| formula | system | method | remark | vertical rise Δz of Br at 21.55 fs [Å] | vertical rise Δz of Br at 39.99 fs [Å] | vertical rise Δz of Br at 65.42 fs [Å] | vertical rise Δz of Br at 95.85 fs [Å] | vertical rise Δz of Br at 125.35 fs [Å] | vertical rise Δz of Br at 167.2 fs [Å] |
|---|---|---|---|---|---|---|---|---|---|
| (110) surface of copper, initially bare, with 8.4 bromine atoms added per square nanometer | recoil ejection of Br from the surface, kick along the outward normal to the Br atom, which has 5 Br-Cu bonds to the surface and lies 0.16 Å below the highest atom, 0.72 nm² cell at 0 K, one trajectory after a recoil of 3.157 eV | r2SCAN molecular dynamics | may be off, as the trajectory didn't conserve energy well | 0.58 | 1.02 | 1.56 | 2.09 | 2.51 | 3.02 |